reaction Rh(hfac)(CO)2* → Rh(CO)2* + hfac* on Rh(211) precovered with 5.6 NH per nm², 1.78 nm² cell, hfac: hexafluoroacetylacetonate; rev-vdW-DF2 (remark: this method missed its lab check on clean surfaces' barriers; a lower path may have been missed; DFT didn't follow the whole path); E_TS − E_IS, with the adsorbed reactant as initial state: 0.77 eV; apparent activation energy relative to the gas-phase reactant: -1.83 eV
Si2CN4 in Aea2, substitutional Mn on the Si site; DD-RSH-CAM; shortest Mn–N separation, defect charge 0: 1.87 Å; displacement of Mn from the lattice site in charge state 0: 0.33 Å; shortest Mn–N separation, defect charge -1: 1.90 Å; displacement of Mn from the lattice site in charge state -1: 0.20 Å; shortest Mn–N separation, defect charge -2: 2.03 Å; displacement of Mn from the lattice site in charge state -2: 0.32 Å